Computed values

- first intermediate in the aqueous cleavage of the Ge-O bond of Ge(OH)2F-OSiH3 (a cluster model of SiGe's oxide) by HF2⁻, 3 further explicit waters, etchant at 1 mol/L, associative path; at this point: adduct: ωB97M-V/SMD//B3LYP-D4 Wiberg bond order (WBO) of the germanium–oxygen bond to the leaving group 0.70, intrinsic atomic orbital (IAO) charge on the Ge center 1.80 e, IAO-derived partial atomic charge on the O being displaced -0.98 e
- near-interface Ge dangling bond with three Ge–Si back bonds in the SiO2/unstrained Si0.75Ge0.25(001) system, 0.6 Å into the Si0.75Ge0.25 from interface 2: HSE06 (remark: one site in one model; this method failed its lab check on Si and SiC) position of the vertical 0 → -1 level above the top of the valence band of Si0.75Ge0.25 1.11 eV, relaxation energy after the vertical transition from charge 0 to -1 0.40 eV, position of the vertical -1 → 0 level above the top of the valence band of Si0.75Ge0.25 0.19 eV, relaxation energy after the vertical transition from charge -1 to 0 0.52 eV, configuration-coordinate difference ΔQ between the 0 and -1 charge states 4.2 amu^½ Å
- amorphous indium gallium zinc oxide with an atomic ratio of In:Ga:Zn = 10:1:1, O atom (bonded to 3 In and 1 Ga at 1.87 to 2.25 Å), defect-free, quenched sample 1: r2SCAN with semicore states (remark: such values missed their lab check; a learned potential made the glass) ¹⁷O quadrupole coupling constant (C_Q) 1.73 MHz
- aluminum impurity in the Σ = 5 (001) twist grain boundary of bcc molybdenum, substituting for Mo, 1.01 solute atoms per nm²: r2SCAN shortest aluminum-molybdenum distance 2.56 Å, grain boundary expansion relative to the clean boundary, measured along the boundary normal -0.01 Å
- 4H-SiC, V_Si, 4H polytype, charge -3, spin 1/2, on the quasi-cubic site of Si, about Cs symmetry, nucleus: Si with 4 C at 1.84 to 1.90 Å, 1.84 Å from the atom with the most spin: HSE06 (remark: the isotropic part lacks core polarization) ²⁹Si a_iso 31.2 MHz, b(²⁹Si) (A∥ = a + 2b) 0.99 MHz
- gas-phase dissociation CoCp(C2H4) → Co(C2H4) + Cp: B2GP-PLYP-D3(BJ)//ωB97X-D3(BJ) (remark: not checked against measurements; spin-contaminated; a ground state's spin is unsure) energy required to break the bond at T = 0 K 4.21 eV
- a free-standing (-101) film of 16 cation layers cut from monoclinic (P21/c) HfO2, bare: r2SCAN+rVV10 (remark: the same calculation in HSE06 missed its lab check; the k-mesh can miss a band edge) bulk-referenced ionization potential (average of the two surfaces) 6.98 eV
- monoclinic ZrO2 (P21/c), F on O's site next to interstitial F, in its lowest form at each charge: r2SCAN (remark: the supercell may bias an open shell's anisotropy; not checked against measurements) gradient of formation energy against tensile biaxial strain, (001) plane, charge -1, p-type limit (EF at VBM) -16 meV/%, dE_f/dε (uniaxial stress ∥ [100], tensile ε > 0, q = -1, EF = E_VBM) -5 meV/%
- gas-phase dissociative ionization e⁻ + [Al(NMe2)3]2 → Al(NMe2)3⁺ + Al(NMe2)3 + 2 e⁻: PBE0-D3(BJ)//ωB97X-D3(BJ) (remark: not checked against measurements) minimum energy thermochemically required for the reaction at 0 K 9.42 eV
- amorphous In-Ga-Zn oxide (In:Ga:Zn = 1:3:2), metal atom (of those within 4 Å) whose 1s level changes most at interstitial H (charge +1): HSE06 ΔSCF on r2SCAN geometries (remark: not checked against measurements; a learned potential made the glass) 1σ of the Ga 2p CLS (N = 8 sites with Ga as that atom) 0.26 eV, 1σ of the Zn 2p CLS (N = 10 sites with Zn as that atom) 0.33 eV
- W adatom on Ru(10-10): PBEsol (remark: the same calculation in r2SCAN+rVV10 missed its lab check on metal adatoms) adsorption energy referenced to the isolated gas-phase atom (negative if bound) -7.900 eV
- α-quartz SiO2, B_Si–B_Si complex, charge -1, C1 symmetry, atom: the defect's B with the longer distance to its nearest O, with 4 O as neighbours: r2SCAN largest wavenumber from the one-atom partial Hessian (rest of the lattice frozen) 880 cm^-1, Einstein wavenumber along the intermediate principal axis (all other atoms fixed) 841 cm^-1, lowest vibrational wavenumber from the single-atom partial Hessian (all other atoms frozen) 637 cm^-1